Computed values

- BaMg2Sb2 in P-3m1, (10-11) surface, 11.2 Å film: LDA electron affinity 3.78 eV
- anatase TiO2 in I41/amd, (110) surface, 5.4 Å film: PBE+U electron affinity 4.03 eV [expt.: TiO2 (anatase, I41/amd): electron affinity = 4.1 eV (conduction band minimum relative to vacuum)]
- MgZnSe2 in P3m1, (11-20) surface, 8.2 Å film: HSE06@PBE electron affinity 3.32 eV
- theta-Al2O3(001) surface, 21.9 Å thick: PBE+rVV10L electron affinity 3.73 eV [expt.: Al2O3 (phase not stated): electron affinity = 1.92 eV]
- Ba2BiTaO6 in C2/m, (010) surface, 12.1 Å film: AM05 electron affinity 2.13 eV
- HfZrSe4 in P21/m, #11, 2D form, 2 ML: PBE+D3(BJ) electron affinity 5.15 eV
- LiOH in P4/nmm, #129, 2D form, 5 ML: r2SCAN+D3(BJ) electron affinity 0.59 eV
- SiSn(010) surface in Amm2, #38, H-terminated 8.4 Å slab: PBEsol electron affinity 3.51 eV